ZrSn2GeO8 (I-4) / DFT (LDA) (remark: doubtful: the cell and its end members may not have kept one structure) / energy of mixing from Zr3GeO8 and Sn3GeO8 in the I-42m structure: 8.705 meV/atom
tetragonal Zr₂SnGeO₈ (I4̄2m, No. 121) / revPBE (remark: doubtful: the cell and its end members may not have kept one structure) / energy of mixing from Zr3GeO8 and Sn3GeO8 in the I-42m structure: 12.15 meV/atom